First-principles data

We ran r²SCAN+rVV10 on the Cs$_{3}$AlTe$_{3}$(10$\bar{1}$) surface in P2$_{1}$/c (top layer Te, then Cs, Cs, Cs and Al, from the bulk band edges) and found that its CBM depth below vacuum is 1.22 eV.
We ran r2SCAN on the (311) surface of double perovskite Sr2AlTaO6 in Fm-3m (ending in half a plane of Ta over SrO3, from the bulk band edges) and found that its CBM depth below vacuum is 1.68 eV.
We ran r2SCAN on the (101) surface of LuCu2O4 in I41/a (ending in O over O and 3 Cu, from the bulk band edges) and found that its CBM depth below vacuum is 6.44 eV.
We ran r2SCAN on the thallium(I) arsenate(13$\bar{4}$0) surface in P6$_{3}$ (top layer half a layer of Tl$_{2}$O$_{2}$, then 2 Tl, AsO$_{3}$, half a layer of Tl$_{2}$O$_{2}$ and 2 Tl, from the bulk band edges) and found that its CBM depth below vacuum is 2.66 eV.